At the r²SCAN level, the tetragonal InZnAgTi(110) surface (P4mm) (6.3 Å film) shows a computed bandgap of 0.00 eV. According to HSE06, the tetragonal Mn₂Ge(100) surface (I4/mmm) (8.8 Å film) has a computed bandgap of 0.00 eV. At the LDA level, tetragonal Nb₅HfB₄ (P4/m) shows a computed bandgap of 0.00 eV. According to r²SCAN, the (100) surface of SnHg3S4 (I-42m) (12.0 Å film) has a computed bandgap of 0.82 eV. According to HSE06, the (110) surface of Co4PtNi (Pmm2) (8.2 Å film) has a computed bandgap of 0.00 eV. At the HSEsol level, Hf5Te4 (I4/m) shows a computed bandgap of 0.00 eV. According to WC, rhombohedral AlCu₆ (R3̄m) has a computed bandgap of 0.00 eV. At the HSE06 level, Ti4MoIr5 (P4/mmm) shows a computed bandgap of 0.00 eV. According to HISS, the tetragonal MoNaKO₂F₄(100) surface (P4/nmm) (6.0 Å film) has a computed bandgap of 5.04 eV. At the r2SCAN0 level, Al4CS4 (Cmc21) shows a computed bandgap of 4.55 eV. At the HSE06 level, BaZrNb2O8 (P-3m1) shows a computed bandgap of 5.72 eV. According to r²SCAN, monoclinic Pb₇MgSe₇S (Cm) has a computed bandgap of 0.88 eV. At the HSE06 level, the trigonal Ni₃CoFe₂(101̄0) surface (P3̄m1) (4.3 Å film) shows a computed bandgap of 0.00 eV. According to HISS, the tetragonal NbTi₄Ge₃(101) surface (I4/mcm) (11.3 Å film) has a computed bandgap of 0.00 eV. According to r²SCAN, the (100) surface of Mg2AgAlS4 (I-42m) (14.2 Å film) has a computed bandgap of 1.98 eV. According to r2SCAN+SOC, monoclinic GaFe₅ (C2/m) has a computed bandgap of 0.00 eV.